Computed values

Within r2SCAN+rVV10, a (31-2)-oriented surface of Sc4SbTe4 (#12) is found to have a surface energy γ of 0.55 J/m2.
Within r2SCAN, a (010)-oriented surface of Pr2Ni7P4 (#31) (spin polarization neglected) is found to have a surface energy γ of 1.58 J/m2.
A (10-11)-oriented surface of Ga2Ti5N3 (#166) was studied in r2SCAN, where its surface energy γ equals 1.96 J/m2.
Within r2SCAN, a (11-21)-oriented surface of Ti2Sn (#189) is found to have a surface energy γ of 1.35 J/m2.
Within r2SCAN+rVV10, a (010)-oriented surface of Hg2CdSe3 (#9) is found to have a surface energy γ of 0.35 J/m2.
A (11-20)-oriented surface of AlSiCN (#156) was studied in r2SCAN+rVV10, where its surface energy γ equals 2.87 J/m2.
The (121) surface of YRhO3 (Pnma) was studied in r2SCAN, where its surface energy γ equals 1.79 J/m2.
A (113)-oriented surface of ordered AlSb0.5As0.5 (#115) was studied in r2SCAN, where its surface energy γ equals 0.80 J/m2.
A (001)-oriented surface of Mn5Ga3 (#65) was studied in r2SCAN, where its surface energy γ equals 1.41 J/m2.
Within r2SCAN, the (001) surface of Cd2SnAs4 (Pnma) is found to have a surface energy γ of 0.34 J/m2.
Within r2SCAN+rVV10, a (11-23)-oriented surface of ordered Cd0.8Zn0.2Te (#160) is found to have a surface energy γ of 0.44 J/m2.
Within r2SCAN, a (310)-oriented surface of Ta2B (#87) is found to have a surface energy γ of 3.40 J/m2.
Within r2SCAN, a (101)-oriented surface of BaTi(AsO4)2 (#12) is found to have a surface energy γ of 0.56 J/m2.
A (110)-oriented surface of Nb3B2 (#127) was studied in PBEsol, where its surface energy γ equals 3.65 J/m2.
Within r2SCAN+D4, the (0001) surface of SbSiTe3 (R-3) is found to have a surface energy γ of 0.12 J/m2.
A (102)-oriented surface of chalcopyrite CuGaTe2 was studied in r2SCAN, where its surface energy γ equals 0.40 J/m2.